HSE06 hybrid DFT predicts that Co substituting for Ru in YRuIn3 in Pm-3m (1 in 6) (remark: doubtful) has a substitution energy of 1.5 eV.